Calculated properties

With GW (G₀W₀@r²SCAN), we obtain for PdP2 (palladium diphosphide) (C2/c) (ε_[001] = -2.4%, uniaxial) a calculated band gap Eg of 0.68 eV. In the lab, unstrained PdP2 (C2/c) shows a band gap of 0.65 eV.

With optB88-vdW, we obtain for TiGe3O8 (C222) a mean atomic volume of 11.3 Å³ per atom.

Calculations on PtZnAgSb (F-43m) with vdW-DF3-opt2 yield a mean atomic volume of 18.0 Å³ per atom.

Calculations on Cu2ZnBr4 (I-42m) with DFT-PBEsol yield an effective mass of electrons of 0.22 m₀.

With DFT-PBEsol, we obtain for Mg4Zn3O7 (I4/mmm) a mean atomic volume of 9.5 Å³ per atom.

Calculations on Nb7Pt (P4/mmm) with SG4 yield a calculated band gap Eg of 0.00 eV.

Calculations on Tl3FBr2 (Immm) with DD-RSH-CAM yield a calculated band gap Eg of 3.03 eV.

Calculations on Ca2AgCd (Fm-3m) with HSE12s yield a mean atomic volume of 27.9 Å³ per atom.

Calculations on LuDyO4 (Cm) with DFT-r2SCAN yield a mean atomic volume of 12.6 Å³ per atom.

With DFT-HSE06, we obtain for Ba2SrZn (P4mm) a mean atomic volume of 48.1 Å³ per atom.

Calculations on ScAgCuIn (F-43m) with DFT-r2SCAN yield a ΔEf of -0.32 eV/atom.

With DFT-PBEsol, we obtain for TaMoSi2C4 (P3m1) (at 4 GPa) a lowest zone-centre optic mode frequency (negative when imaginary) of 60.73 1/cm.

Calculations on CaPb3Te2Br4 (Pm) with r²SCAN+rVV10 yield a mean atomic volume of 34.3 Å³ per atom.

Calculations on KGaS3 (Cmc21) with DFT-r2SCAN yield a ΔEf of -0.50 eV/atom.

With r²SCAN+D3(BJ), we obtain for Cu7AgS4 (Cm) a ΔEf of -0.12 eV/atom.

Calculations on Nb6PtSn (Pm-3) with DFT-r2SCAN yield a mean atomic volume of 17.9 Å³ per atom.

With PET-OMat-S (machine-learned potential), we obtain for Cd3HgZn2Te6 (P3m1) (at 0.5 GPa) a lowest zone-centre optic mode frequency (negative when imaginary) of 17.15 1/cm.

Calculations on Ba4CoCuO6 (C2/m) with DFT-r2SCAN yield a lowest zone-centre optic mode frequency (negative when imaginary) of 74.42 1/cm.

Calculations on CuPdAs (P4/nmm) with DFT-HSE06 yield a calculated band gap Eg of 0.00 eV.

With DFT-PBEsol, we obtain for K2RhO2F (P-3m1) a static dielectric constant κ of 8.3.

With DFT-PBEsol, we obtain for CsCuAlF6 (C2) (fixed CsAgAlF6 cell) (remark: without LO-TO splitting) an ω_max(Γ) of 611 1/cm.

With N12, we obtain for Rb2Ag2SeTe (P-6m2) an elastic stiffness c44 of 10.71 GPa, a Voigt-Reuss-Hill Poisson ratio ν_VRH of 0.262, a vL (polycrystal) of 2.940 km s⁻¹, a polycrystalline transverse sound velocity of 1.670 km s⁻¹ and a Debye temperature from elastic constants of 173.8 K.

Calculations on Cs3VO4 (caesium orthovanadate) (I-42m) with LDA+U yield a mean atomic volume of 23.6 Å³ per atom.

Calculations on Ir2PtNi (I-4m2) with AM05 yield a density of states within about 0.2 eV of the Fermi energy of 1.150 states/eV per atom and a Fermi-surface average of vF of 3.439 10⁵ m/s.